Computed values

Crystal, Space group, Functional, Remark, Excess enthalpy over a mechanical mixture of R3m HfTeH2 and R3m TiTeH2 [meV atom⁻¹]
Hf2TiTe3H6, Cm, DFT (LDA), doubtful: it includes the strain energy of another functional's geometry, 12.43